DFT results

compound, system, functional, isotropic ¹³C hyperfine coupling a [MHz], axial ¹³C hyperfine coupling b (A∥ = a + 2b) [MHz], net spin on the atom (in its Voronoi cell) [electrons], net s spin on the atom (in its PAW sphere) [electrons], net p spin on the atom (in its PAW sphere) [electrons]
3C-SiC, "C_{Si}–Al_{Si} center, 3C polytype, charge 0, spin 1/2, about Cs symmetry, nucleus: C with 3 Si at 1.85 to 1.87 Å and 1 Al at 1.95 Å, 3.27 Å from the atom with the most spin, mean of 2 alike", HSE06, 7.59, 5.87, 0.053, 0.002, 0.032